When cubic LiCu3I4 [P-43m] is calculated with r2SCAN+rVV10, the formation energy from the elements is -0.45 eV/atom.
When orthorhombic Mg2MnN3 [Cmc21] is calculated with GGA-PBE, the net magnetic moment μ is 0.00 Bohr magnetons per atom.
When orthorhombic Hf2Ni2Bi [Cmmm] is calculated with r²SCAN, the theoretical density is 12.51 g cm⁻³, the E_coh is 5.27 eV/atom and the density of states at the Fermi energy is 0.517 per eV per atom.
We ran r²SCAN on rhombohedral LaY4N5 [R-3m] and found that its bulk modulus B_0 is 159 GPa.
We ran r2SCAN+rVV10 on trigonal Mn2Cd4Sb2Te3 [P3m1] and found that its net magnetic moment μ is 0.00 Bohr magnetons per atom.
We ran PBEsol+DMFT at 600 K on FeHfCl6 [P-31c] and found that its proportion of states on the magnetic ions at that gap's poorer edge is 4 %.
We ran r2SCANh on rhombohedral LiThNSe [R-3m] and found that its theoretical smallest direct gap is 2.91 eV, its theoretical band gap including spin-orbit coupling is 2.63 eV, its theoretical density is 7.23 g cm⁻³ and its E_compound − E_competing phases is 7 meV atom⁻¹.
When hexagonal IrSi3 [P63mc] is calculated with r²SCAN, the theoretical density is 7.66 g cm⁻³, the E_compound − E_competing phases is 657 meV atom⁻¹, the E_coh is 5.07 eV/atom and the density of states at the Fermi energy is 0.48 per eV per atom. In experiments on it, the density is 8.64 g/cm³ (hexagonal).